Computed values

[r²SCAN] WNb6TaC4 [#156], at p = 2 GPa: a-axis length = 3.113 angstrom, c-axis lattice parameter = 19.65 angstrom, density = 9.769 g cm⁻³, average nearest-neighbor distance ⟨dNN⟩ = 2.177 angstrom, minimum first-shell coordination distance d_min of Ta = 2.179 angstrom, longest center-to-vertex distance in the Ta coordination polyhedron = 2.179 angstrom
[PBEsol+SOC] Mn4TaTi [#216]: magnetic moment per atom = 0.47 Bohr magnetons per atom